Computed values

HSE06 predicts that a neutral Sb-on-Ga antisite (next to 4 Sb) in In2Ga2AsSb3 in Pm (32-atom cell) has a theoretical HOMO-LUMO gap of 0.000 eV.

MS-PBEl predicts that PdZrAs2(101) in P4/nmm, no. 129 (14.2 Å film) has a DOS within ~0.2 eV of EF of 0.487 states/eV per atom.

r2SCAN+SOC gives Zr2MoAu in P4/mmm a DOS within ~0.4 eV of EF of 0.749 states/eV per atom.

PBEsol predicts that SrBiVO5 in P-1, no. 2 has a directional harmonic mean hole mass ⟨1/mh*⟩⁻¹ of 2.390 m₀.

MACE-MPA-0 (machine-learned potential) predicts that a neutral v(Ga) center in GdCo3Ga2 in P6/mmm, no. 191 (36-atom cell, from the pure elements) has an E_f of 2.58 eV.

HSE06 predicts that a neutral Cu(i) center in SnSi7 in P21/m, no. 11 (32-atom cell, Si-rich) (remark: doubtful: it includes the strain energy of another functional's geometry) has an E_f of 1.52 eV.

r²SCAN predicts that YBiO4(001) in P2/c, no. 13 (8.2 Å film) has an average nearest-neighbour interatomic distance of 2.062 Å, a film thickness (nucleus to nucleus) of 7.543 Å and a minimum nearest-neighbour distance of 2.003 Å.

rVV10 predicts that a sheet of TaSn3S6Se2 in Pm (1 layer) has a theoretical bandgap energy of 0.00 eV.

PBEsol gives zinc tungstate (ZnWO4) in P21/c, no. 14 an E_form of -1.90 eV atom⁻¹. Measurements on ZnWO4 (P2/c) find a formation enthalpy of -293 kcal/mol (298 K).

PBEsol gives Ge6STe5 in Pm, no. 6 a theoretical HOMO-LUMO gap of 0.154 eV.

PET-OMat-S (machine-learned potential) gives Sc4Ir3RhPt4Zn4 in P-43m, no. 215 a volume of 15.7 Å3/atom.

r²SCAN predicts that a neutral v(Te) center (next to 3 Zn) in a sheet of SnZnTe2 (36-atom cell, from the pure elements) has an E_f of 2.82 eV.

r²SCAN predicts that a Sb(Te) center (site 1 of 3) in Mo2V2S5Te3 in P3m1, no. 156 (1 in 9) (remark: doubtful: it includes the strain energy of another functional's geometry) has a substitution energy of 0.85 eV.

r²SCAN predicts that Ca4Mg(101) in I4/m, no. 87 (11.1 Å film) has a γ_surf of 0.65 J/m².

r2SCAN+SOC gives SrLa2(10-10) in P-3m1, no. 164 (16.4 Å film) a vacuum work function of 2.67 eV.

r²SCAN gives a neutral v(C) center (next to 6 Cr) in Ti2Cr2C3N in R-3m, no. 166 (32-atom cell) a DOS within ~0.4 eV of EF of 0.460 states/eV per atom, a near-EF spin polarization of 31.15 %, a total magnetic moment per cell of 12.51 μ_B and a highest spin moment of any atom of 1.893 μ_B.

EAM (force field) predicts that FeCoNi2Pt4 in I4/mmm, no. 139 has a polycrystalline shear modulus in the Voigt-Reuss-Hill approximation of 57.71 GPa, a VRH Young's modulus of 159.1 GPa, a highest zone-center phonon frequency of the computed cell of 243.8 1/cm, a Hill-averaged Poisson ratio of 0.378, a longitudinal sound velocity vl (polycrystalline) of 4.225 km/s and a S-wave velocity of the polycrystalline material of 1.869 km/s.

HSE03 gives Ta3Ga2N(001) in P4132, no. 213 (7.0 Å film) a vacuum work function of 3.92 eV.

r²SCAN gives a C(N) center (site 2 of 7) in Zr2Ti4VN7 in Imm2, no. 44 (14.3% C) a DOS within ~0.4 eV of EF of 0.432 states/eV per atom.

HSE06 gives In3GaAl2N3AsP2 in P1 (remark: doubtful: it includes the strain energy of another functional's geometry) an E_form of -0.19 eV atom⁻¹.

PET-MAD-S 1.6 (machine-learned potential) predicts that a Hf(Ta) center in TaCuGa2 in P4/mmm, no. 123 (1 in 8) has a substitution energy of -0.87 eV.

LDA predicts that fluorite-type PtSn2(110) (6.8 Å film) has a DOS within ~0.2 eV of EF of 0.639 states/eV per atom.

r²SCAN predicts that the (100) surface of BaAgSn in P4/nmm (9.7 Å film) has a γ_surf of 0.60 J/m².

PET-MAD-S 1.6 (machine-learned potential) gives VMo4Ge3 in I4/mcm, no. 140 a volume of 14.7 Å3/atom.

AM05 gives a neutral H(i) center in ZrTa2NbN4 in P-6m2, no. 187 (32-atom cell) a DOS within ~0.4 eV of EF of 0.246 states/eV per atom.

HSE06 gives a Cu(Mo) center in β-Mn-type Mo3Al2C (1 in 12) a DOS within ~0.4 eV of EF of 0.378 states/eV per atom.

PET-OMat-S (machine-learned potential) predicts that Hf2Zr3C2N3 in I4/mmm, no. 139 has a frequency of the lowest Γ-point optical mode (negative values denote imaginary frequencies) of 93.28 1/cm.

r2SCAN+SOC gives V9W(010) in P21/m, no. 11 (8.4 Å film) (remark: doubtful: it includes the strain energy of another functional's geometry) a γ_surf of 2.72 J/m².

PET-MAD-S 1.6+D3(BJ) (machine-learned potential) predicts that Be2HgZn3S6(100) in C2, no. 5 (5.6 Å film) has a γ_surf of 0.75 J/m².

r²SCAN gives Cd substituting for In (site 1 of 5) in Au4In5Sn3 in R3m (6.67% Cd) a unit cell dimension a of 4.654 Å, a unit cell dimension c of 46.24 Å, an average distance from the dopant site to its 4 nearest neighbors of 2.903 Å and a volume change per atom of -0.402 %.

HSE06 predicts that a neutral Zn-on-La antisite in La2Zn3GaGe4 in P-4m2 (30-atom cell, from the pure elements) (remark: doubtful: it includes the strain energy of another functional's geometry) has an E_f of 3.29 eV.

MACE-MPA-0 (machine-learned potential) gives NbRhNi in Amm2, no. 38 a volume of 14.5 Å3/atom.